compound; space group; theory; lattice constant a [Å]; lattice constant c [Å]; volumetric mass density [g/cc]; mean NN distance [Å]; minimum interatomic distance [Å]
In2AsSb; P4/nmm, No. 129; DFT (PBEsol); 5.675; 6.334; 6.942; 2.816; 2.700